Calculated properties

Crystal & Symmetry & Case & Functional & Remark & Result \\
\hline
magnesium cadmium telluride MgCd$_{4}$Te$_{5}$ & R3m & S on the Te site (STe) (site 5 of 5), 1 of 20 replaced & HSE06 & - & substitution energy -0.28 eV \\
Mn5B2Ge & Fmmm & neutral B-on-Ge antisite, 32-atom cell & PBEsol & - & mean outward shift of the defect site's first shell of neighbours -0.115 Å; largest shift of a host atom 0.153 Å \\
scandium indium aluminum nitride Sc$_{3}$InAl$_{2}$N$_{6}$ & Cm & neutral Al-on-Sc antisite defect (AlSc) (site 3 of 3), relative to the pure elements, supercell of 36 atoms & HSE06 & doubtful: it includes the strain energy of another functional's geometry & defect formation energy 2.08 eV \\
potassium nickel oxide K$_{3}$NiO$_{2}$ & P4$_{1}$2$_{1}$2 & neutral vacant Ni site (VNi), simulation box of 24 atoms & r2SCAN & - & mean outward shift of the defect site's first shell of neighbours 0.232 Å; largest shift of a host atom 0.862 Å \\
Y3Sc4InN8 & P-4m2 & neutral N vacancy (site 4 of 4), 32-atom cell, from the pure elements & PBEsol & - & defect formation energy 2.62 eV \\
Zn$_{5}$SSe$_{2}$Te$_{2}$ & Cm & neutral vacant Zn site (VZn) (next to 1 S and 3 Se), relative to the pure elements, supercell of 30 atoms & SevenNet-0 (machine-learned potential) & - & defect formation energy 1.90 eV \\
Zr2Al3 & Fdd2 & (100) surface, 11.9 Å film & r2SCAN+rVV10 & - & work function 3.90 eV \\
Ca$_{6}$Cu$_{14}$MgZn$_{2}$Ag & R3m & - & PBEsol & - & energy of formation -0.12 eV/atom \\
hafnium molybdenum oxide HfMoO$_{4}$ & I4$_{1}$/amd & (1 1 0) surface plane, d$_{slab}$ = 3.5 Å & HISS & - & computed band gap 3.19 eV \\
Ta-Nb compound Ta$_{6}$Nb & R$\bar{3}$ & - & HSE06 & - & computed band gap 0.00 eV \\
pyrochlore Y$_{2}$Ir$_{2}$O$_{7}$ & - & S on the O site (SO) (next to 2 Ir), 1 of 28 replaced & r2SCAN & - & density of states within about 0.4 eV of the Fermi level 0.429 states/eV per atom \\
cesium copper sulfide CsCuS & Cmcm & - & optPBE-vdW & - & hole mass (harmonic mean over directions) 0.674 m_e \\
Ga$_{4}$Al$_{4}$P$_{7}$As & R3m & neutral vacant Ga site (VGa) (site 1 of 4), simulation box of 48 atoms & r2SCAN & - & mean outward shift of the defect site's first shell of neighbours -0.125 Å; largest shift of a host atom 0.146 Å \\
magnesium lanthanum molybdenum oxide MgLa$_{2}$MoO$_{6}$ & R$\bar{3}$ & neutral vacant O site (VO), simulation box of 30 atoms & r2SCAN+D3(BJ)-ATM & doubtful: the average over energy may be far from the value at the Fermi level itself, and can even change the other way & density of states within about 0.4 eV of the Fermi level 0.163 states/eV per atom; spin polarisation near the Fermi level 92.86 % \\
barium strontium sulfide Ba$_{2}$SrS$_{3}$ & - & thin (100)-oriented layer, t$_{film}$ ≈ 11 Å, surface ∥ parent {110}_cubic, outermost Ba → Ca & HISS & - & ionization energy 5.16 eV \\
Sr2CuOsO6 & I4/m & - & r2SCAN & - & lattice constant a 5.322 Å; lattice constant c 8.671 Å; density 7.100 g/cm³; mean distance to the nearest neighbour 2.060 Å; shortest distance between two atoms 1.900 Å \\
cesium bismuth chloride Cs$_{3}$Bi$_{2}$Cl$_{9}$ & P321 & (10$\bar{1}$1) surface plane, d$_{slab}$ = 10.8 Å & LDA & - & ionization energy 6.57 eV \\
Hf2TaMoSi2 & Pmc21 & neutral Mo-on-Hf antisite (9-fold site), 24-atom cell, from the pure elements & HSE06 & doubtful: it includes the strain energy of another functional's geometry & defect formation energy 2.16 eV \\
Au-Ag-Zn compound Au$_{2}$AgZn & P4/mmm & - & PET-OMat-S (machine-learned potential) & without LO-TO splitting & top optical phonon 160 cm-1 \\
Ca-Pd-Pt-Al compound Ca$_{2}$PdPt$_{5}$Al$_{4}$ & Cmmm & - & TPSS & doubtful: it includes the strain energy of another functional's geometry & energy of mixing from CaPt3Al2 and CaPd3Al2 in the P6/mmm structure -4.041 meV/atom \\
FrNa$_{2}$AsS$_{4}$ & I$\bar{4}$2m & (1 0 0) surface plane, d$_{slab}$ = 7.2 Å & SCAN+rVV10 & - & ionization energy 5.67 eV \\
Rb$_{3}$SbF$_{6}$ & R3 & Zn on the Sb site (ZnSb), 1 of 4 replaced & AM05 & doubtful & net spin moment of the cell 0.000 μB; largest spin moment on one atom 0.000 μB \\
Ir-Ni compound Ir$_{2}$Ni$_{3}$ & R$\bar{3}$m & (10$\bar{1}$1) surface plane, d$_{slab}$ = 4.5 Å & LDA & - & work function 4.93 eV \\
scandium cobalt silicide Sc$_{2}$Co$_{3}$Si & P6$_{3}$/mmc & - & r2SCAN+rVV10 & - & density of states within about 0.4 eV of the Fermi level 0.924 states/eV per atom \\